Simulation summary

Task: estimate the r2SCAN+rVV10 result for the band of the bend of CH bonded to two C and Hf (mixed with the bend of OH bonded to Si; skeletal bend at CH bonded to two C and Hf; the 5th highest in wavenumber of 5 such; 9 modes per cell) at the reacting site after the step O-Hf(C5H5)2Cl* + H2O → O-Hf(C5H5)2(OH)* + HCl (earlier: HfCp2Cl2 binds at O-H and loses Cl as HCl) on SiO$_2$(101) (α-cristobalite, 4.9 single silanols/nm²) (1.6 nm² cell) (remark: such values missed their lab check in r2SCAN+rVV10; the product may have lower forms).
Answer: position of the band's lowest-lying mode in the harmonic approximation 808 cm-1, upper end of the band's harmonic frequency range 869 cm-1, harmonic frequency ω seen with the IR field perpendicular to the surface plane 849 cm-1 and IR frequency in the harmonic approximation, with the E-field along the surface 839 cm-1